First-principles data

monoclinic TiPt<sub>3</sub>Al (C2/c) / r2SCAN (remark: metallic, and in good metals electrons carry most of the heat) / Pugh ratio (K/G) 3.14 / longitudinal wave speed c<sub>L</sub> 4.62 km/s / shear sound velocity 2.19 km/s / average sound velocity 2.46 km/s / θ<sub>Debye</sub> 297 K / κ<sub>L</sub>,min 0.82 W m-1 K-1
tetragonal MgRh<sub>4</sub>Ge<sub>6</sub> (I-42m) / r2SCAN (remark: metallic, and in good metals electrons carry most of the heat) / Pugh ratio (K/G) 2.11 / longitudinal wave speed c<sub>L</sub> 5.52 km/s / shear sound velocity 2.98 km/s / average sound velocity 3.32 km/s / θ<sub>Debye</sub> 384 K / κ<sub>L</sub>,min 0.96 W m-1 K-1
Ti2Fe2CoRhAl2 (P-4m2) / r2SCAN / Pugh ratio (K/G) 1.47 / longitudinal wave speed c<sub>L</sub> 7.53 km/s / shear sound velocity 4.49 km/s / average sound velocity 4.97 km/s / θ<sub>Debye</sub> 638 K / κ<sub>L</sub>,min 1.7 W m-1 K-1
tetragonal BaCoNiGe<sub>2</sub> (I-4m2) / r2SCAN (remark: metallic, and in good metals electrons carry most of the heat) / Pugh ratio (K/G) 1.77 / longitudinal wave speed c<sub>L</sub> 3.99 km/s / shear sound velocity 2.26 km/s / average sound velocity 2.52 km/s / θ<sub>Debye</sub> 275 K / κ<sub>L</sub>,min 0.64 W m-1 K-1
tetragonal Fe<sub>2</sub>CuGa (I4/mmm) / r2SCAN (remark: metallic, and in good metals electrons carry most of the heat) / Pugh ratio (K/G) 2.99 / longitudinal wave speed c<sub>L</sub> 5.20 km/s / shear sound velocity 2.50 km/s / average sound velocity 2.81 km/s / θ<sub>Debye</sub> 364 K / κ<sub>L</sub>,min 1.1 W m-1 K-1
NiAu2AlO6 (C2/c) / r2SCAN+U / Pugh ratio (K/G) 2.28 / longitudinal wave speed c<sub>L</sub> 5.47 km/s / shear sound velocity 2.88 km/s / average sound velocity 3.22 km/s / θ<sub>Debye</sub> 430 K / κ<sub>L</sub>,min 1.3 W m-1 K-1
monoclinic In<sub>2</sub>Se<sub>3</sub> (Cc) / r2SCAN+rVV10 / Pugh ratio (K/G) 1.91 / longitudinal wave speed c<sub>L</sub> 3.00 km/s / shear sound velocity 1.66 km/s / average sound velocity 1.85 km/s / θ<sub>Debye</sub> 180 K / κ<sub>L</sub>,min 0.37 W m-1 K-1
Y2FeAl8 (P4/mmm) / r2SCAN (remark: metallic, and in good metals electrons carry most of the heat) / Pugh ratio (K/G) 1.17 / longitudinal wave speed c<sub>L</sub> 7.02 km/s / shear sound velocity 4.43 km/s / average sound velocity 4.88 km/s / θ<sub>Debye</sub> 554 K / κ<sub>L</sub>,min 1.3 W m-1 K-1
monoclinic Nb<sub>2</sub>Pd<sub>8</sub>Pt (C2/m) / r2SCAN (remark: metallic, and in good metals electrons carry most of the heat) / Pugh ratio (K/G) 2.63 / longitudinal wave speed c<sub>L</sub> 5.05 km/s / shear sound velocity 2.54 km/s / average sound velocity 2.84 km/s / θ<sub>Debye</sub> 341 K / κ<sub>L</sub>,min 0.92 W m-1 K-1
orthorhombic Na<sub>2</sub>NHSO<sub>3</sub> (Pccn) / r2SCAN / Pugh ratio (K/G) 1.62 / longitudinal wave speed c<sub>L</sub> 4.58 km/s / shear sound velocity 2.66 km/s / average sound velocity 2.95 km/s / θ<sub>Debye</sub> 381 K / κ<sub>L</sub>,min 1.0 W m-1 K-1
hexagonal NdAgPb (P6<sub>3</sub>mc) / r2SCAN (remark: metallic, and in good metals electrons carry most of the heat) / Pugh ratio (K/G) 1.78 / longitudinal wave speed c<sub>L</sub> 3.49 km/s / shear sound velocity 1.98 km/s / average sound velocity 2.20 km/s / θ<sub>Debye</sub> 220 K / κ<sub>L</sub>,min 0.47 W m-1 K-1
tetragonal SrFeCoP<sub>2</sub> (I-4m2) / r2SCAN (remark: metallic, and in good metals electrons carry most of the heat) / Pugh ratio (K/G) 1.58 / longitudinal wave speed c<sub>L</sub> 5.96 km/s / shear sound velocity 3.49 km/s / average sound velocity 3.87 km/s / θ<sub>Debye</sub> 454 K / κ<sub>L</sub>,min 1.1 W m-1 K-1
triclinic Sb<sub>6</sub>O<sub>5</sub>F<sub>8</sub> (P1) / r2SCAN+rVV10 / Pugh ratio (K/G) 2.29 / longitudinal wave speed c<sub>L</sub> 2.41 km/s / shear sound velocity 1.27 km/s / average sound velocity 1.42 km/s / θ<sub>Debye</sub> 164 K / κ<sub>L</sub>,min 0.42 W m-1 K-1
Ir2Al3 (P-3m1) / r2SCAN (remark: metallic, and in good metals electrons carry most of the heat) / Pugh ratio (K/G) 2.44 / longitudinal wave speed c<sub>L</sub> 5.37 km/s / shear sound velocity 2.77 km/s / average sound velocity 3.10 km/s / θ<sub>Debye</sub> 370 K / κ<sub>L</sub>,min 0.98 W m-1 K-1
monoclinic Mg<sub>4</sub>AgSn (C2/c) / r2SCAN (remark: metallic, and in good metals electrons carry most of the heat) / Pugh ratio (K/G) 2.53 / longitudinal wave speed c<sub>L</sub> 4.11 km/s / shear sound velocity 2.09 km/s / average sound velocity 2.34 km/s / θ<sub>Debye</sub> 249 K / κ<sub>L</sub>,min 0.59 W m-1 K-1
rhombohedral YBiCr<sub>2</sub>O<sub>6</sub> (R3) / r2SCAN+U / Pugh ratio (K/G) 1.85 / longitudinal wave speed c<sub>L</sub> 6.12 km/s / shear sound velocity 3.43 km/s / average sound velocity 3.82 km/s / θ<sub>Debye</sub> 504 K / κ<sub>L</sub>,min 1.4 W m-1 K-1